DFT results

GeSi2 (space group Imm2), Ge_Si⁰ defect (next to 4 Si), 30-atom cell by HSE06@PBE (remark: doubtful: the k-points may have missed a band edge, or a crossing of bands) → calculated largest Eg near the Fermi energy 1.151 eV, calculated E_LUMO − E_HOMO 1.151 eV
HfGeZrTiO8 (space group C2), neutral O vacancy (next to 1 Ti), 24-atom cell by PBE0 → calculated largest Eg near the Fermi energy 2.981 eV, calculated E_LUMO − E_HOMO 2.358 eV
SnSi7C8 (space group Cm) by rSCAN → calculated largest Eg near the Fermi energy 1.990 eV, calculated E_LUMO − E_HOMO 1.990 eV
Cd2MgSeTe2 (space group P3m1), Bi_Te defect (next to 4 Cd), 1 in 8 by HSE06 (remark: doubtful: a missing or small moment may come from starting with too little spin, or none) → calculated largest Eg near the Fermi energy 0.913 eV, calculated E_LUMO − E_HOMO 0.000 eV, total spin magnetic moment of the cell 0.000 μ_B, max. atomic spin moment ms 0.000 μ_B